Calculations on Ni at the Σ11 (113) symmetric tilt grain boundary about [1-10] in bcc Mo (substituting on the most compressed Mo site, one solute atom per 0.99 nm²) with r2SCAN meta-GGA (remark: this method missed its lab check) yield a segregation energy from a substitutional site in bulk Mo (negative if bound) of -1.53 eV.